First-principles data

Sc2BiS (space group R-3m) | PBEsol | bulk modulus B: 84 GPa
Cd₃Se₂Te (space group I-4m2, tetragonal) | PET-OMat-S (machine-learned potential) | bulk modulus B: 41 GPa
FeGeHf (space group I4/mmm, tetragonal) | SevenNet-0 (machine-learned potential) | bulk modulus B: 158 GPa
As₅Ga₆N (space group P31m, trigonal) | r2SCAN | bulk modulus B: 84 GPa
AuPd₃Ti₈V₄ (space group Cm, monoclinic) | PET-OMAD-S (machine-learned potential) | bulk modulus B: 155 GPa
cubic zinc sulfide | PET-OMAD-S (machine-learned potential) | bulk modulus B: 76 GPa [experiment: bulk modulus 76.6 GPa (β)]
Cr₂NbSe₆ (space group C2/m, monoclinic) | rVV10 | bulk modulus B: 43 GPa
Mg3Y3Au2Ga (space group P-62m) | MACE-MPA-0 (machine-learned potential) | bulk modulus B: 65 GPa
Al₃CuFe₂ (space group P4/mmm, tetragonal) | PBEsol | bulk modulus B: 170 GPa
CoNbTi₂ (space group P4/mmm, tetragonal) | PBEsol | bulk modulus B: 165 GPa
AlCuNiZn (space group F-43m, cubic) | PBEsol | bulk modulus B: 153 GPa
CMoNbRu (space group P-6m2, hexagonal) | PET-MAD-S 1.6 (machine-learned potential) | bulk modulus B: 260 GPa
Ba2AgO2F (space group R-3m) | r2SCAN | bulk modulus B: 50 GPa
Al₃Fe₄Ni (space group Cmmm, orthorhombic) | LDA (remark: doubtful) | bulk modulus B: 223 GPa
Ba₄Bi₅Sn₂ (space group P2/m, monoclinic) | r2SCAN | bulk modulus B: 34 GPa
Cs2Bi2O5 (space group P1) | MACE-MPA-0 (machine-learned potential) (remark: doubtful: it relaxed to a cell whose proportions differ from the given one's by over 8%) | bulk modulus B: 18 GPa
BaIrNiZn (space group R3m, rhombohedral) | PBEsol | bulk modulus B: 79 GPa
Pd₃Sc₂Sn₂ (space group R3m, rhombohedral) | PBEsol | bulk modulus B: 121 GPa
Hf₂S₆W (space group P-31m, trigonal) | PET-OMat-S (machine-learned potential) | bulk modulus B: 104 GPa
Ag₂Pt₄S₅Se (space group Cm, monoclinic) | PET-OMat-S+D3(BJ) (machine-learned potential) | bulk modulus B: 78 GPa
YSc2GaO (space group Cmcm) | MACE-MPA-0 (machine-learned potential) | bulk modulus B: 92 GPa
AlIn₃O₄ (space group Amm2, orthorhombic) | MACE-MPA-0+D3(BJ) (machine-learned potential) | bulk modulus B: 89 GPa
AgCuInY (space group F-43m, cubic) | PET-OMat-S (machine-learned potential) | bulk modulus B: 77 GPa
GeSe₃Sr (space group C2/m, monoclinic) | PET-MAD-S 1.6 (machine-learned potential) | bulk modulus B: 31 GPa
PdNi2Sn4 (space group C2/m) | PBEsol | bulk modulus B: 114 GPa
MgSeTe₇Zn₇ (space group Pmm2, orthorhombic) | PET-OMat-S (machine-learned potential) | bulk modulus B: 42 GPa
MoNb₂Ti₄ (space group P-1, triclinic) | PBEsol | bulk modulus B: 145 GPa
Ti2MoCu (space group P4/mmm) | PET-MAD-S 1.6 (machine-learned potential) | bulk modulus B: 138 GPa
CdPb₅Se₆ (space group C2/m, monoclinic) | MACE-MPA-0 (machine-learned potential) | bulk modulus B: 43 GPa
AuCNb₂ (space group R3m, rhombohedral) | PET-OMat-S (machine-learned potential) | bulk modulus B: 174 GPa
MoTa₃W₂ (space group P3m1, trigonal) | PBEsol | bulk modulus B: 257 GPa
CN₃Ti₂V₂ (space group R-3m, rhombohedral) | PBEsol | bulk modulus B: 312 GPa